Simulation summary

With HSE, we obtain for U₃ReO₁₂ [Im3̄m] (remark: doubtful: it includes the strain energy of another functional's geometry) an energy of mixing from UO3 and ReO3 in the Pm-3m structure of 95.83 meV/atom.